fluorite CoSi2 Σ11 (113)[1-10] STGB containing Ta substituted for Si, segregant areal density 1.07 nm^-2 by DFT-r2SCAN (remark: not checked against measurements) → segregation energy at the most favorable site relative to the corresponding bulk CoSi2 site, negative if segregating -0.59 eV